Compound	Case	Functional	Remark	Distance from the Zr solute to the nearest N atom [angstrom]	Distance from the Zr solute to the nearest Cu atom [angstrom]	Atoms-in-molecules (AIM) charge of the Zr solute atom [e]	Voronoi volume VV of solute Zr [Å3]
Zr segregant at the N-terminated Cu(111)/TiN(111) coincidence interface	most stable site, one solute atom per 0.66 nm², matched at 4:3 surface cells, rotated by 30°, TiN strained by -2.4% and -2.4%	DFT-r2SCAN	an idealized interface, with no sites tried inside the TiN; the two sides sheared, so it depends on the coverage	2.09	2.59	1.94	11.6